{"formula": "Y2Te3", "sg": "Fddd, #70", "xc": "HSE06 hybrid DFT", "calculated smallest direct gap [eV]": 1.274}
{"formula": "LuGaO3", "sg": "R32, #155", "xc": "TASK", "calculated smallest direct gap [eV]": 4.939}
{"formula": "Rb2TiCl6", "sg": "P-3m1, #164", "xc": "CAM-B3LYP", "calculated smallest direct gap [eV]": 6.464}
{"formula": "Cs2AgIrCl6", "sg": "P-3m1, #164", "xc": "HSE06 hybrid DFT", "calculated smallest direct gap [eV]": 3.592}